Computed values

compound; space group; system; theory; remark; result
hexagonal neodymium trihydroxide; -; -; r2SCAN; 4f moments left out; total magnetic moment per atom 0.0 μ_B/atom
Si9O4N7; P21; (10-1) surface; r2SCAN; -; surface energy 2.5 J/m2
(111)-oriented tetragonal GaCo2Ta2Sb surface; #122; no spin; r²SCAN+rVV10; may be polar; surface energy 2.8 J/m2
orthorhombic FeMoSi; #62; -; r²SCAN+rVV10; -; formation energy from the elements -0.3 eV/atom
Cs6Ta5NbBrF35; P1; -; HSE06; -; calculated band-gap energy 4.5 eV
orthorhombic CuPdBa; #74; -; r²SCAN+rVV10; -; formation energy from the elements -0.3 eV/atom
(11-20)-oriented rhombohedral Co2Ca3O6 surface; #167; on: anion; r2SCAN; -; H adsorption energy at an anion site -0.85 eV
CsRb2SeF; Pna21; -; HSE06; -; calculated band-gap energy 2.9 eV